{"formula": "AgIn2Sn2", "sg": "No. 42", "case": "at 2 GPa", "xc": "PBEsol", "lattice constant a [Å]": 3.521, "b-axis length [Å]": 5.247, "unit-cell edge length c [Å]": 25.14, "D_calc [g/cm^3]": 8.223, "⟨dNN⟩ [Å]": 2.975, "distance from silver to the closest atom in its first coordination shell [Å]": 2.840}
{"formula": "Ga2TeS", "sg": "No. 123", "case": "at 1 GPa", "xc": "PBEsol", "lattice constant a [Å]": 3.898, "unit-cell edge length c [Å]": 5.502, "D_calc [g/cm^3]": 5.939, "⟨dNN⟩ [Å]": 2.751, "average of the 6 shortest interatomic distances from the Ga site [Å]": 2.755}